First-principles data

| crystal | space group | system | observed | theory | result |
|---|---|---|---|---|---|
| theta-alumina(0 0 1) | - | d_slab = 16.5 Å | bulk Al2O3 (hR10, R-3c): band gap = 8.7 eV (ceramic, >99% purity) | HSE06@PBE | computed smallest direct gap 4.591 eV |
| anatase hafnium oxide | I4₁/amd | neutral Oᵢ, supercell of 30 atoms, under hafnium-rich conditions | - | DFT-PBEsol | formation energy 6.2 eV |
| AlGaInAs₃ | P3m1 | - | - | DFT-PBEsol | elastic constant C44 30.17 GPa |
| ordered Zr₀.₅Ti₀.₅Se₂ | - | Sb_Se (next to 2 Ti and 1 Zr) in a sheet, substitution level 1/24 | - | DFT-PBEsol | substitution energy 2.1 eV |
| ordered Si₀.₅Ge₀.₅(0 0 1) | Pmma | 5.5 Å thick hydrogen-passivated film | - | DFT (LDA) | ionization potential 5.3 eV |
| Nb₄C₃(11-20) | R-3m | d_slab = 7.8 Å | - | DFT-PBE | density of states within about 0.2 eV of the Fermi level 0.604 states/eV per atom |
| ZnCd₂S₃ | I-4m2 | - | - | PBE+D3(BJ) | computed band gap 1.2 eV |
| brucite H₂MgO₂ | - | isolated sheet, 2-layer | - | DFT (LDA) | electron affinity 0.7 eV |